| compound | case | theory | remark | ¹⁷O NMR quadrupolar coupling parameter C_Q [MHz] |
|---|---|---|---|---|
| indium gallium oxide (amorphous, 3 In per 1 Ga) | O atom (bonded to 1 In and 2 Ga; 3.00 Å from the defect) at an O vacancy with one H 2.6 Å away (charge -1; as H on metal; the missing O was bonded to 3 In; the metals nearest to the vacant site are In at 1.6 Å, In at 2.2 Å, In at 2.5 Å, In at 2.8 Å and Ga at 3.0 Å) | HSE06 on r2SCAN geometries | such values missed their lab check; a learned potential made the glass; it may ionize in a larger cell; metals trap two of the electrons, and in HSE06 such forms are almost never as stable as charge +1 | 3.24 |